With DFT (r2SCAN), we obtain for the hexagonal BaCuGe (112̄0) surface (P6̄m2) an electron work function of 2.9 eV.